According to LAK ΔSCF on r²SCAN geometries, a Zn atom (with a share of the trapped electrons; neighbours O at 2.01 and 2.04 Å; H at 1.77 Å; nearest metal Ga at 2.41 Å; 1.25 Å from the defect) at an O vacancy with one H 2.3 Å away (charge -1; as H on metal; the missing O was bonded to 1 Ga and 3 Zn; the metals nearest to the vacant site are Zn at 1.3 Å, Ga at 1.5 Å, Zn at 2.0 Å, Zn at 2.4 Å and Zn at 3.5 Å) in amorphous oxide of Ga and Zn in the atomic ratio 1:5 (remark: not checked against measurements; a learned potential made the glass; metals trap two of the electrons, and in HSE06 such forms are almost never as stable as charge +1; without the cell's charged background, about 0.2 eV higher per unit of positive charge) has a zinc 2p core-level binding energy minus its mean value in the film without defects of 0.20 eV. According to PBEsol ΔSCF on HSE06 geometries, a Zn atom (bonded to 2 O at 1.96 to 2.06 Å and 1 Hf at 3.06 Å; 1.5 Å from the defect's centre; 1.0 Å into the amorphous In3GaZn2O8 from the interface) at an O vacancy (charge 0; 0.1 Å into the amorphous HfO2 from the interface) in a stack of a-HfO₂ on a-In₃GaZn₂O₈ (remark: atoms' shifts narrowly missed their lab check; one small model of the interface) has a Zn 2p chemical shift relative to the same atom in the absence of the defect of -0.26 eV, a Zn 2p ΔBE, initial-state part (with defect minus without, same atom) of 0.45 eV and a screening part of the defect-induced Zn 2p core-level shift (same atom, with vs. without the defect) of -0.71 eV. According to LAK ΔSCF on r²SCAN geometries, a Zn atom (neighbours O at 1.81, 1.86 and 2.01 Å; nearest metal In at 2.82 Å; 2.73 Å from the defect) at an O vacancy (charge +2; the missing O was bonded to 1 Ga and 2 Zn; nearest metals Zn at 2.0 Å, Ga at 2.4 Å, Zn at 2.7 Å, Zn at 2.8 Å and Ga at 3.3 Å) in amorphous InGaZnO_x (In/Ga/Zn molar ratio 2/1/3) (remark: not checked against measurements; a learned potential made the glass; includes a lasting rearrangement of the glass; without the cell's charged background, about 0.2 eV higher per unit of positive charge) has a zinc 2p core-level binding energy minus its mean value in the film without defects of 0.50 eV. At the r²SCAN ΔSCF level, a Zn atom (neighbours O at 1.94, 1.98, 1.98 and 2.01 Å; nearest metal In at 2.95 Å) in amorphous In-Zn oxide (In:Zn = 2:1) (defect-free, quenched sample 6) (remark: not checked against measurements; a learned potential made the glass) shows a zinc 2p core-level binding energy minus its mean value in the film without defects of 0.08 eV. According to HSE06 ΔSCF on r²SCAN geometries, a Zn atom (with a share of the trapped electrons; neighbours O at 1.96 and 2.08 Å; nearest metal Zn at 2.31 Å; 3.88 Å from the defect) at interstitial H (charge -1; as a hydroxyl; nearest metals Ga at 2.5 Å, Zn at 2.5 Å, Zn at 2.5 Å, Zn at 2.6 Å and Ga at 2.7 Å) in amorphous oxide of Ga and Zn in the atomic ratio 2:1 (remark: not checked against measurements; a learned potential made the glass; metals trap two of the electrons; includes a lasting rearrangement of the glass; without the cell's charged background, about 0.2 eV higher per unit of positive charge) has a zinc 2p core-level binding energy minus its mean value in the film without defects of -0.32 eV. At the HSE06 ΔSCF on r²SCAN geometries level, a Zn atom (with a share of the trapped electrons; neighbours O at 1.94, 1.99 and 2.01 Å; nearest metal In at 2.61 Å; 2.53 Å from the defect) at an O vacancy holding one H (charge -1; as H on metal; the missing O was bonded to 1 Ga and 2 Zn; nearest metals Ga at 1.8 Å, Zn at 1.9 Å, Zn at 2.5 Å, Ga at 2.9 Å and Zn at 3.4 Å) in amorphous In-Ga-Zn oxide (In:Ga:Zn = 1:3:6) (remark: not checked against measurements; a learned potential made the glass; it may ionize in a larger cell; metals trap two of the electrons, and in HSE06 such forms are almost never as stable as charge +1; without the cell's charged background, about 0.2 eV higher per unit of positive charge) shows a zinc 2p core-level binding energy minus its mean value in the film without defects of -0.33 eV. According to r²SCAN ΔSCF, a Zn atom (neighbours O at 1.98, 1.99, 2.01 and 2.18 Å; nearest metal Ga at 2.88 Å) in amorphous InGaZnO_x (In/Ga/Zn molar ratio 1/3/2) (no defects, quench #8) (remark: not checked against measurements; a learned potential made the glass) has a zinc 2p core-level binding energy minus its mean value in the film without defects of 0.30 eV. At the HSE06 ΔSCF on r²SCAN geometries level, a Zn atom (neighbours O at 1.85, 1.88, 2.13 and 2.25 Å; nearest metal Ga at 3.03 Å; 2.21 Å from the defect) at an O vacancy (charge +2; the missing O was bonded to 2 Ga and 2 Zn; nearest metals Ga at 2.1 Å, Zn at 2.2 Å, Zn at 2.5 Å, Ga at 2.6 Å and Ga at 3.4 Å) in amorphous In-Ga-Zn oxide (In:Ga:Zn = 1:2:1) (remark: not checked against measurements; a learned potential made the glass; without the cell's charged background, about 0.2 eV higher per unit of positive charge) shows a zinc 2p core-level binding energy minus its mean value in the film without defects of 0.66 eV.